Calculated properties

Pd6CuTe (C2/m) by r2SCAN → formation energy from the elements -0.2 eV atom⁻¹
La2MoN3 (Immm) by r2SCAN → formation energy from the elements -1.3 eV atom⁻¹
Sc₂ZnN (P6₃/mmc) by r2SCAN → formation energy from the elements -1.1 eV atom⁻¹
LaCu3S3 (R-3) by r2SCAN → formation energy from the elements -1.0 eV atom⁻¹
double perovskite LiLa₂MoO₆ by r2SCAN+U → formation energy from the elements -3.0 eV atom⁻¹
Ag₂InGaTe₄ (I4̄) by r2SCAN → formation energy from the elements -0.4 eV atom⁻¹
Ag₂ZnSiS₄ (I4̄) by r2SCAN → formation energy from the elements -0.6 eV atom⁻¹
Pd₃Se₄ (Fd3̄m) by r2SCAN → formation energy from the elements -0.3 eV atom⁻¹
Hg₃SeS₂ (Cc) by HSE06 → formation energy from the elements -0.3 eV atom⁻¹
MnCoSi₂ (P2₁) by r2SCAN → formation energy from the elements -0.4 eV atom⁻¹
Li₅Cu₂Fe₅O₁₂ (Imm2) by r2SCAN+U+rVV10 → formation energy from the elements -1.7 eV atom⁻¹
In₃AlO₆ (Ia3̄) by r2SCAN → formation energy from the elements -2.1 eV atom⁻¹